ordered PbSe0.5Te0.5(001) surface in P-1 (7.3 Å slab) was studied in DFT (LDA), where its electron affinity χ equals 3.95 eV.
Within rev-vdW-DF2, In substituting for Ge (5-fold site) in LaIrGe3 in I4mm (1 in 15) is found to have a DOS near EF (about ±0.4 eV) of 0.326 states/eV per atom.
Within HSE06@PBE, a 2D form of ordered In0.5Ga0.5Se in Cm (1 ML) (remark: doubtful) is found to have an electron affinity χ of 3.94 eV.
InAl2AsSb2(100) surface in I-4m2 (8.6 Å slab) was studied in DFT (LDA), where its average nearest-neighbor distance ⟨dNN⟩ equals 2.573 Å, its film thickness t from the outermost nuclear positions equals 7.127 Å and its minimum interatomic distance equals 2.426 Å.
Within DFT-HSE06, KO3Br(11-20) surface in R3m (11.8 Å slab) is found to have a calculated minimum direct band gap of 5.614 eV.
VNbO5 in C2/m was studied in MACE-MPA-0+D3(BJ) (machine-learned potential), where its mean atomic volume equals 13.5 A^3/atom.
VCrB4 in Immm was studied in LAK, where its DOS near EF (about ±0.4 eV) equals 0.421 states/eV per atom.
Within DFT-PBEsol, Pb3Se2Te in P21/m is found to have a minimum interatomic distance of 3.061 Å.